Calculated properties

We ran PET-MAD-S 1.6+D3(BJ) (machine-learned potential) on Zr$_{2}$SnS$_{5}$Te (#1) and found that its cell volume per atom is 24.5 Å³ per atom. We ran MACE-MPA-0+D3(BJ) (machine-learned potential) on TbAgTe$_{2}$ (#113) and found that its formation enthalpy is -0.92 eV per atom.